First-principles data

- (010)-oriented Zr<sub>3</sub>Ti<sub>2</sub>TaN<sub>6</sub> surface (C2/m), 4.7 Å thick layer: PET-OMAD-S (machine-learned potential) surface energy γ 2.69 J/m²
- La<sub>4</sub>RuCuAu<sub>2</sub> (Pmm2): PET-OMAD-S (machine-learned potential) formation energy per atom -0.54 eV/atom
- Mg<sub>6</sub>Ag<sub>2</sub>Ga (P-3m1), neutral Ag vacancy, 36-atom supercell, referenced to the pure elements: r2SCAN defect formation enthalpy ΔH<sub>f</sub> 0.89 eV
- (100)-oriented Ga<sub>3</sub>NP<sub>2</sub> surface (I-4m2), 5.5 Å thick layer: PBEsol spectral absorptance of the suspended film at a wavelength of 589 nm 3.557 %, spectral absorptance of the suspended film at a wavelength of 193 nm 12.84 %
- A15 Nb<sub>3</sub>Si, Mo replacing Si, 1 in every 8 substituted: r2SCAN unit cell dimension a 5.111 Å, avg. dopant–NN distance (12 neighbors) 2.885 Å, ΔV/V (per-atom volumes) 0.737 %
- FePt<sub>3</sub> (P4/mmm), Ir replacing Pt (site 2 of 2), 1 in every 24 substituted: mBEEF near-Fermi-level density of states (DOS, window half-width ≈ 0.4 eV) 0.720 states/eV per atom, spin polarisation in the vicinity of the Fermi level 2.84 %, net spin magnetic moment per cell 0.225 μ_B, largest on-site spin moment 3.590 μ_B
- HgZnSe2 (Cm), (010) surface, 8.3 Å film: SG4 ionization energy 5.39 eV
- Cs<sub>2</sub>PbF<sub>6</sub> (P-3m1), neutral Cs vacancy, 27-atom supercell, referenced to the pure elements: HSE06 (remark: doubtful: it includes the strain energy of another functional's geometry) defect formation enthalpy ΔH<sub>f</sub> 8.39 eV